Calculated properties

NbV5Au2 (space group P-4m2, No. 115) by r²SCAN -> volumetric mass density 10.10 g/cc, energy above the convex hull of competing phases 11 meV atom⁻¹, cohesive energy 4.70 eV/atom, DOS(EF) 0.94 per eV per atom
Hf13Pd5Ag2 (space group P4/mmm) by r²SCAN -> volumetric mass density 13.07 g/cc, energy above the convex hull of competing phases 28 meV atom⁻¹, cohesive energy 5.83 eV/atom, DOS(EF) 0.64 per eV per atom
Ti5MnSb3 (space group P6_3/mcm, No. 193) by r²SCAN -> volumetric mass density 6.84 g/cc, energy above the convex hull of competing phases 33 meV atom⁻¹, cohesive energy 4.29 eV/atom, DOS(EF) 0.66 per eV per atom
Ca7B2 (space group Pmc2_1, No. 26) by r²SCAN -> volumetric mass density 1.67 g/cc, energy above the convex hull of competing phases 35 meV atom⁻¹, cohesive energy 3.09 eV/atom, DOS(EF) 0.45 per eV per atom
CuMnOSe (space group P1, No. 1) by r²SCAN+rVV10 -> volumetric mass density 5.59 g/cc, energy above the convex hull of competing phases 77 meV atom⁻¹, cohesive energy 4.34 eV/atom, DOS(EF) 0.29 per eV per atom
NiFe2O4 (space group Ima2, No. 46) by r²SCAN+U -> volumetric mass density 5.29 g/cc, energy above the convex hull of competing phases 24 meV atom⁻¹; vs expt.: NiFe2O4 (inverse spinel, Fd-3m): density = 5.33 g/cm³ (powder)
FeCoGe2 (space group P6/mmm, No. 191) by r²SCAN -> volumetric mass density 7.70 g/cc, energy above the convex hull of competing phases 86 meV atom⁻¹, cohesive energy 4.32 eV/atom, DOS(EF) 0.45 per eV per atom
RhSF (space group P2/m) by r²SCAN -> volumetric mass density 5.16 g/cc, cohesive energy 3.90 eV/atom, DOS(EF) 0.424 per eV per atom
Cu4Si3 (space group I4/mmm, No. 139) by r²SCAN -> volumetric mass density 6.34 g/cc, energy above the convex hull of competing phases 188 meV atom⁻¹, cohesive energy 4.10 eV/atom, DOS(EF) 0.30 per eV per atom
AgGa2ZrO6 (space group P2_1/c, No. 14) by r²SCAN -> volumetric mass density 6.15 g/cc, energy above the convex hull of competing phases 99 meV atom⁻¹, cohesive energy 5.24 eV/atom, DOS(EF) 0.08 per eV per atom
Mn2NiSi3 (space group P2_12_12_1, No. 19) by r²SCAN -> volumetric mass density 6.11 g/cc, cohesive energy 4.54 eV/atom, DOS(EF) 0.357 per eV per atom
LiB2C5N (space group Pnma, No. 62) by SCAN -> volumetric mass density 2.16 g/cc